Formula	Case	Functional	Remark	Result
amorphous InGaZnO4 with a low mass density of 5.24 g cm⁻³	O atom (bonded to 1 In and 2 Ga; 2.78 Å from the defect) at an O vacancy holding one H (charge -1; as H on metal; the missing O was bonded to 2 In and 1 Ga; nearest metals Ga at 1.8 Å, In at 2.2 Å, In at 2.5 Å, Ga at 3.2 Å and In at 3.5 Å)	LAK on r²SCAN geometries	such values missed their lab check; a learned potential made the glass; metals trap two of the electrons, and in HSE06 such forms are almost never as stable as charge +1; includes a lasting rearrangement of the glass	C_Q(¹⁷O) 4.47 MHz
amorphous In-Ga-Zn oxide (In:Ga:Zn = 3:1:2)	O atom (bonded to 2 In, 1 Ga and 1 Zn; 2.73 Å from the defect) at interstitial H (charge +1; as a hydroxyl; nearest metals Zn at 2.3 Å, Ga at 2.4 Å, Zn at 2.7 Å, In at 2.8 Å and Ga at 2.9 Å)	LAK on r²SCAN geometries	such values missed their lab check; a learned potential made the glass	C_Q(¹⁷O) 3.31 MHz
amorphous gallium-zinc oxide (1:2 Ga:Zn)	O atom (bonded to 3 Zn; to 1 Ga and 2 Zn without the defect; 2.63 Å from the defect) at an O vacancy (charge 0; the missing O was bonded to 2 Ga and 2 Zn; nearest metals Ga at 1.6 Å, Ga at 1.7 Å, Zn at 2.6 Å, Zn at 2.8 Å and Zn at 3.3 Å)	r2SCAN meta-GGA	such values missed their lab check; a learned potential made the glass; includes a lasting rearrangement of the glass	C_Q(¹⁷O) 5.24 MHz; quadrupolar asymmetry parameter ηQ 0.68
amorphous In-Ga-Zn oxide (In:Ga:Zn = 1:3:2)	O atom (bonded to 1 In, 2 Ga and 1 Zn; 2.83 Å from the defect) at an O vacancy holding one H (charge +1; as H on metal; the missing O was bonded to 3 Ga and 1 Zn; nearest metals Ga at 1.8 Å, Ga at 2.2 Å, Ga at 2.3 Å, Zn at 2.3 Å and Ga at 2.9 Å)	LAK on r²SCAN geometries	such values missed their lab check; a learned potential made the glass	C_Q(¹⁷O) -2.04 MHz
a-InGaZnO (In:Ga:Zn = 1:2:1)	O atom (bonded to 1 In and 2 Ga; 3.18 Å from the defect) at interstitial H (charge -1; as a hydroxyl; nearest metals Zn at 2.3 Å, Zn at 2.4 Å, Ga at 2.5 Å, In at 2.7 Å and In at 3.0 Å)	HSE06 on r²SCAN geometries	such values missed their lab check; a learned potential made the glass; metals trap two of the electrons, and in HSE06 such forms are almost never as stable as charge +1	C_Q(¹⁷O) 5.47 MHz
a-InGaZnO (In:Ga:Zn = 2:1:1)	O atom (bonded to 1 In, 1 Ga and 1 Zn; 2.80 Å from the defect) at an O vacancy holding one H (charge +1; as H on metal; the missing O was bonded to 3 In and 1 Ga; nearest metals In at 2.0 Å, Ga at 2.0 Å, In at 2.7 Å, In at 3.3 Å and Ga at 3.6 Å)	LAK on r²SCAN geometries	such values missed their lab check; a learned potential made the glass	C_Q(¹⁷O) 4.23 MHz
amorphous In-Ga-Zn oxide (In:Ga:Zn = 2:1:3)	O atom (bonded to 2 In and 2 Zn; 3.06 Å from the defect) at interstitial H (charge -1; as a hydroxyl; nearest metals Zn at 2.4 Å, Zn at 2.5 Å, In at 2.6 Å, In at 2.6 Å and In at 2.7 Å)	LAK on r²SCAN geometries	such values missed their lab check; a learned potential made the glass; metals trap two of the electrons, and in HSE06 such forms are almost never as stable as charge +1; includes a lasting rearrangement of the glass	C_Q(¹⁷O) -0.72 MHz
a-InGaZnO (In:Ga:Zn = 4:2:3)	O atom (bonded to 1 In, 1 Ga and 1 Zn; 3.03 Å from the defect) at interstitial H (charge -1; as a hydroxyl; nearest metals Zn at 2.7 Å, Ga at 2.7 Å, Zn at 2.7 Å, In at 2.8 Å and In at 3.0 Å)	LAK on r²SCAN geometries	such values missed their lab check; a learned potential made the glass; metals trap two of the electrons, and in HSE06 such forms are almost never as stable as charge +1; includes a lasting rearrangement of the glass	C_Q(¹⁷O) 4.89 MHz
amorphous In-Ga-Zn oxide (In:Ga:Zn = 2:1:2)	O atom (bonded to 2 In and 2 Zn; 2.72 Å from the defect) at an O vacancy holding one H (charge -1; as H on metal; the missing O was bonded to 3 In; nearest metals In at 2.1 Å, In at 2.1 Å, In at 2.2 Å, Ga at 3.3 Å and In at 3.3 Å)	HSE06 on r²SCAN geometries	such values missed their lab check; a learned potential made the glass; metals trap two of the electrons, and in HSE06 such forms are almost never as stable as charge +1	C_Q(¹⁷O) 1.76 MHz
a-InGaZnO (In:Ga:Zn = 4:1:1)	O atom (bonded to 2 In and 1 Ga; 3.86 Å from the defect) at interstitial H (charge +1; as a hydroxyl; nearest metals In at 2.4 Å, In at 2.8 Å, In at 2.8 Å, In at 2.9 Å and Ga at 3.0 Å)	r2SCAN meta-GGA	such values missed their lab check; a learned potential made the glass	C_Q(¹⁷O) 5.11 MHz; quadrupolar asymmetry parameter ηQ 0.58
amorphous In-Ga oxide (In:Ga = 1:1)	O atom (bonded to 1 In and 2 Ga at 1.91 to 2.15 Å), defect-free, quenched sample 2	HSE06 on r²SCAN geometries	such values missed their lab check; a learned potential made the glass	C_Q(¹⁷O) 6.11 MHz
a-InGaZnO (In:Ga:Zn = 5:1:6)	O atom (bonded to 2 In and 1 Zn; 3.42 Å from the defect) at interstitial H (charge +1; as a hydroxyl; nearest metals Zn at 2.6 Å, Zn at 2.6 Å, In at 2.6 Å, Zn at 2.8 Å and Zn at 2.8 Å)	HSE06 on r²SCAN geometries	such values missed their lab check; a learned potential made the glass; includes a lasting rearrangement of the glass	C_Q(¹⁷O) 5.20 MHz